Calculated properties

Task: estimate the transition-state theory on optB88-vdW//r2SCAN+rVV10 result for the reaction Ru(acac)2(CO)2 → C12H13O6Ru* + H* (by C-H scission, with the H going to the surface's N; Ru(acac)2(CO)2 = bis(acetylacetonato)dicarbonylruthenium) at a full inhibitor layer of butanethiol (bound by BuSH → C4H9S* + ½ H2; 5.6 per nm²) on bare TiN(100) surface (1.78 nm² surface unit cell, gas-phase pressure of 10 Pa) (remark: not checked against measurements; from a constrained structure, not a true saddle; the final products' energy is unknown; the inhibitors move aside, over an unknown barrier; the reference layer relaxed to a lower form; with estimated vibrations).
Answer: log10 of the net rate per site in s⁻¹ at 150 °C, ignoring competing reactions -60.7, log10 of the net rate per site in s⁻¹ at 250 °C, ignoring competing reactions -50.1 and log10 of the net rate per site in s⁻¹ at 350 °C, ignoring competing reactions -42.9

Task: estimate the HSE06-D3(BJ)//r2SCAN+rVV10 result for the reaction O-H* + HfCp(NMe2)3 → O-Hf(C5H5)(NMe2)2* + HNMe2 (HfCp(NMe2)3 = (cyclopentadienyl)tris(dimethylamido)hafnium) at a full inhibitor layer of trimethoxy(phenyl)silane (bound by SiPh(OMe)3 + H* → SiC8H11O2* + CH4O; 2.5 per nm²), less one molecule per cell, on amorphous HfO2 surface bearing 6.7 OH groups per nm² (lateral cell area: 1.19 nm²) (remark: not checked against measurements; a surface atom is drawn up, over an unknown barrier; an unconfirmed saddle; one patch of a glass that a learned potential made; the reference layer relaxed to a lower form; the top may be a constrained point on the way into the layer).
Answer: transition-state energy referenced to the reactants at infinite separation 0.37 eV, surface reaction barrier starting from the adsorbed state 1.52 eV and shift of the transition-state energy by the inhibitor, inhibited less uninhibited surface, each at its best site 2.12 eV

Task: estimate the r2SCAN+rVV10 result for MoCl5 adsorbed on hydroxylated hexagonal La2O3(0001) slab with a surface OH concentration of 10.0 nm⁻² (lateral cell area: 1.20 nm²) (remark: includes a rearrangement of the surface; the slab has a lower form; the surface has many forms, and lower ones may exist).
Answer: d(Mo_ads–O_surf), shortest 1.75 Å, d(Cl_ads–La_surf), shortest 3.00 Å, d(Cl_ads–H_surf), shortest 2.16 Å, maximum adsorption-induced Mo–Cl bond stretching in the molecule 15 % and total Bader charge of the adsorbed molecule -0.67 e

Q: What does r2SCAN+rVV10 give for tricarbonyl(trimethylenemethane)ruthenium adsorbed on a full inhibitor layer of 1-hexene (bound by BuCHCH2 → C6H11* + ½ H2; 4.4 per nm²), less one molecule per cell, on clean Ru(0001) (lateral cell area: 1.57 nm²) (remark: it binds more strongly between the inhibitors)?
A: The d(H_ads–Ru_surf), shortest is 2.64 Å, the precursor Ru height above the top non-hydrogen atom of the undisturbed layer is -1.8 Å and the total Bader charge of the adsorbed molecule is -0.07 e.

Q: What does r2SCAN+rVV10 give for tetrakis(dimethylamido)hafnium adsorbed on Si0.5Ge0.5(100):OH,H with OH on Si and H on Ge in each dimer, alternating sides along the row (lateral cell area: 1.22 nm²) (remark: one random arrangement of the alloy)?
A: The change in the cell's dipole moment on adsorption (positive if its positive end points outward) is 0.43 e Å, the ZPVE contribution to the adsorption energy is 0.18 eV and the entropy change upon adsorption within the harmonic approximation, T = 250 °C, p = 1 bar is -298 J/(mol K).

Task: estimate the r2SCAN+rVV10 result for the reaction Hf(NMe2)4 → C8H23HfN4* + H* (by C-H scission, on the surface's metal atoms; Hf(NMe2)4 = tetrakis(dimethylamido)hafnium) at a full inhibitor layer of bis(dimethylamino)dimethylsilane (bound by SiMe2(NMe2)2 → SiC4H12N* + C2H6N*; 1.3 per nm²), less one molecule per cell, on bare cubic TaN(100), distorted (lateral cell area: 1.54 nm²) (remark: not checked against measurements; the ideal slab's distortion is peculiar to this cell).
Answer: surface reaction barrier starting from the adsorbed state 0.17 eV

Q: What does transition-state theory on ωB97M-V//r2SCAN+rVV10 give for the reaction [C2H4S2]H* + Hf(NMe2)4 → [C2H4S2]Hf(NMe2)3* + HNMe2 (Hf(NMe2)4 = tetrakis(dimethylamido)hafnium) at a full inhibitor layer of 1,2-ethanedithiol (bound by ethanedithiol + NH2* → C2H5S2* + NH3; 3.4 per nm²) on amorphous Si3N4 with 4.3 NH2 and 4.3 NH per 100 Å² of surface (1.16 nm² surface unit cell, gas-phase pressure of 10 Pa) (remark: not checked against measurements; its edge-sharing tetrahedra may be unusually reactive; one patch of a glass that a learned potential made; the reference layer relaxed to a lower form; the slab has a lower form; with estimated vibrations)?
A: The Arrhenius-form activation energy for release of the gaseous product from the surface at 250 °C is 0.68 eV and the base-10 logarithm of the product desorption rate constant in s⁻¹ at 250 °C is 12.3.

Task: estimate the transition-state theory on optB88-vdW//r2SCAN+rVV10 result for the reaction Hf(NEtMe)4 → Hf(NEtMe)3* + NEtMe* (with further changes of bonds; Hf(NEtMe)4 = tetrakis(ethylmethylamido)hafnium) on clean (010) surface of orthorhombic NiSi (Pnma, b < a and b < c) (2.26 nm² surface unit cell, gas-phase pressure of 10 Pa) (remark: r2SCAN+rVV10 missed its lab check on sticking probabilities; other bonds change too; the product can fall back, so it assumes a further step that takes 1 s; the saddle may be that of another motion; the slab has a lower form; with estimated vibrations).
Answer: log10 of the net rate per site in s⁻¹ at 150 °C, ignoring competing reactions -10.6, log10 of the net rate per site in s⁻¹ at 250 °C, ignoring competing reactions -8.4, log10 of the net rate per site in s⁻¹ at 350 °C, ignoring competing reactions -9.0 and log10 of the net rate per site in s⁻¹ at 450 °C, ignoring competing reactions -10.6

Q: What does transition-state theory on optB88-vdW//r2SCAN+rVV10 give for the reaction O-[C3H9Si]* + NiCp2 → O-Ni(C5H5)* + [C3H9Si]C5H5 (NiCp2 = bis(cyclopentadienyl)nickel) at a full inhibitor layer of (dimethylamino)trimethylsilane (bound by SiMe3(NMe2) + H* → SiC3H9* + C2H7N; 2.8 per nm²) on amorphous SiO2 surface bearing 4.1 OH groups per nm² (1.45 nm² surface unit cell, gas-phase pressure of 10 Pa) (remark: not checked against measurements; one patch of a glass that a learned potential made; the slab has a lower form; with estimated vibrations)?
A: The base-10 logarithm of the unimolecular rate constant from the adsorbed state in s⁻¹ at 250 °C is -18.4.

Task: estimate the r2SCAN+rVV10 result for the reaction MoO2Br* + H2 → MoHOBr(OH)* on disordered RuO2 layer on Ru(0001), with 3.8 OH per nm² (a model of ruthenium's native oxide), carrying the product of O-H* + MoO2Br2 → O-MoO2Br* + HBr (lateral cell area: 1.57 nm²) (remark: one patch of a glass that a learned potential made).
Answer: newly formed H-O bond length in the product 0.97 Å and newly formed Mo-H bond length in the product 1.73 Å

Q: What does r2SCAN+rVV10 give for the reaction Ru(EtCp)2 → C14H17Ru* + H* (by C-H scission; Ru(EtCp)2 = bis(ethylcyclopentadienyl)ruthenium) at a full inhibitor layer of aniline (bound by aniline → C6H6N* + ½ H2; 3.9 per nm²), less one molecule per cell, on clean Cu(100) (lateral cell area: 1.01 nm²) (remark: not checked against measurements; the inhibitors move aside, over an unknown barrier)?
A: The transition-state energy referenced to the reactants at infinite separation is 0.67 eV, the shift of the transition-state energy by the inhibitor, inhibited less uninhibited surface, each at its best site is 0.80 eV and the reaction energy to the adsorbed products, relative to the separated reactants is -0.12 eV.

Q: What does transition-state theory on rev-vdW-DF2//r2SCAN+rVV10 give for the reaction Ru(EtCp)(NC4H4) → Ru(EtCp)* + NC4H4* (Ru(EtCp)(NC4H4) = (ethylcyclopentadienyl)(pyrrolyl)ruthenium) on clean Pt(111) (1.07 nm² surface unit cell, gas-phase pressure of 10 Pa) (remark: this method missed its lab check on sticking probabilities; a lower, reacted state exists; its electronic state is in doubt; with estimated vibrations)?
A: The log10 of the net rate per site in s⁻¹ at 150 °C, ignoring competing reactions is 4.2, the log10 of the net rate per site in s⁻¹ at 250 °C, ignoring competing reactions is 4.1, the log10 of the net rate per site in s⁻¹ at 350 °C, ignoring competing reactions is 4.0 and the log10 of the net rate per site in s⁻¹ at 450 °C, ignoring competing reactions is 2.7.